First-principles data

Formula & Symmetry & System & Theory & Electronic density of states at the Fermi level N(E$_{F}$) [states/eV per atom] & Fermi velocity averaged over the Fermi surface [10⁵ m/s] \\
\hline
PdAg$_{2}$ & #71 & at 3 GPa & GGA-PBE & 0.296 & 10.10 \\